Within PBE0-D3(BJ)/SMD//B3LYP-D4, the aqueous cleavage of the Si-Si bond of SiH(OH)-SiH2 in the ring SiH(OH)(SiH2)3 (a cluster model of amorphous silicon) by OH⁻ (3 additional explicit H₂O, etchant at 1 mol L⁻¹, associative reaction path) (remark: this method missed its lab check) is found to have a Gibbs energy of the reactant complex relative to the separated reactants (25 °C) of -19.2 kJ/mol, a Gibbs energy of the first transition state relative to the separated reactants (Si-O forms, 25 °C) of 36.9 kJ/mol, a Gibbs energy of the first intermediate relative to the separated reactants (adduct, 25 °C) of -4.3 kJ/mol, a Gibbs energy of the second transition state relative to the separated reactants (Si-Si breaks, 25 °C) of -0.3 kJ/mol, a Gibbs energy of the second intermediate relative to the separated reactants (with the bond broken and a new group on the center, 25 °C) of -57.0 kJ/mol and a Gibbs energy of the third transition state relative to the separated reactants (2 H transfers, 25 °C) of -41.6 kJ/mol. Within ωB97M-V//ωB97X-D3(BJ), the gas-phase dissociation Te(iPr)Cl → Te(iPr) + Cl (remark: not checked against measurements; a structure keeps a stray imaginary mode) is found to have a bond dissociation energy at 0 K of 2.68 eV. Within optB88-vdW//rev-vdW-DF2, Br transfer from adsorbed SiH2Br to the Mo/Si-terminated tetragonal MoSi2(110) surface to give SiH2* and Br* (remark: not checked against measurements) is found to have a reaction energy (each species adsorbed separately) of -0.44 eV. wz-GaN with a cation-site Y concentration of 16.7% ((0001) film, +3% biaxial strain, one Ga40Y8N48 SQS, single-domain) was studied in DFT (LDA) (remark: the same calculation in r2SCAN+rVV10 missed its lab check), where its piezoelectric constant d33,f of a clamped film (along its normal) equals 8.04 pm/V. the aqueous equilibrium [CuF2(H2O)4] + F⁻ ⇌ [CuF3(H2O)]⁻ + 3 H2O was studied in ωB97M-V/SMD//B3LYP-D4 with no outer waters (remark: this method missed its lab check; the method's mean absolute error on like measurements is 8.1 log units), where its log10 of the binding constant at 25 °C equals 11.0 and its standard Gibbs energy of reaction at 25 °C equals -62.9 kJ/mol. Within r2SCAN+rVV10, Mo_W–V_S complex in free-standing monolayer 2H-WS2 (remark: such values missed their lab check) is found to have a transition level above valence band (0/-1) of 1.63 eV, a transition level below conduction band (0/-1) of 0.34 eV and a transition level relative to the vacuum level (0/-1) of -4.32 eV. Within LAK ΔSCF on r2SCAN geometries, a Zn atom (neighbours O at 1.85, 1.88, 1.92 and 2.47 Å; nearest metal Ga at 2.94 Å; 3.18 Å from the defect) at interstitial H (charge +1; as a hydroxyl; nearest metals Ga at 2.4 Å, In at 2.7 Å, Zn at 2.9 Å, In at 2.9 Å and Zn at 3.2 Å) in low-density non-crystalline InGaZnO4 (mass density 4.75 g/cm³) (remark: not checked against measurements; a learned potential made the glass; without the cell's charged background, about 0.2 eV higher per unit of positive charge) is found to have a core-level Zn 2p binding-energy shift (relative to its element's mean in the defect-free film) of 0.52 eV. Within LAK on r2SCAN geometries, a Zn atom (bonded to 5 O; 3.12 Å from the defect) at interstitial H (charge -1; as a hydroxyl; nearest metals In at 2.7 Å, In at 2.8 Å, In at 2.9 Å, In at 3.0 Å and Zn at 3.1 Å) in amorphous indium gallium zinc oxide with an atomic ratio of In:Ga:Zn = 3:1:1 (remark: such values missed their lab check; a learned potential made the glass; metals trap two of the electrons, and in HSE06 such forms are almost never as stable as charge +1; includes a lasting rearrangement of the glass) is found to have a quadrupole coupling C_Q of ⁶⁷Zn of 18.7 MHz.